r2SCAN run on Ho3Fe11B4 (holmium iron boride) (P6/mmm) finished: heat of formation = -0.22 eV/atom
r2SCAN run on TiSnO4 (titanium tin oxide) (Cmmm) finished: magnetic moment = 0.00 μB/atom
r2SCAN run on ZrReSi (zirconium rhenium silicide) (P-62m), (10-11) surface plane finished: E_surf = 2.86 J/m2
r2SCAN+rVV10 run on Ni3TiTe5 (nickel titanium telluride) (P63/mmc) finished: theoretical density = 6.79 g cm⁻³, decomposition energy (negative if stable) = 276 meV atom⁻¹, E_coh = 3.73 eV/atom, D(EF) = 0.64 per eV per atom
r2SCAN+rVV10 run on HfInBiSe (hafnium indium bismuth selenide) (Cm) finished: theoretical density = 9.68 g cm⁻³, decomposition energy (negative if stable) = 62 meV atom⁻¹, E_coh = 4.29 eV/atom, D(EF) = 0.28 per eV per atom
r2SCAN run on NbMn4Al8 (I4/mmm) finished: cell volume per atom = 14.6 Å³ per atom
r2SCAN run on KOsBeH7 (C2) finished: magnetic moment = 0.00 μB/atom
HSE06 run on LaY2AlO6 (lanthanum yttrium aluminum oxide) (Cmc21) finished: theoretical energy gap = 6.01 eV